Calculated properties

compound; symmetry; case; method; remark; E_f [eV]
K2YScTe4; P2/m; V_{K}⁰ (site 2 of 2), supercell size: 32 atoms, reference: pure elements; DFT-r2SCAN; doubtful; 2.8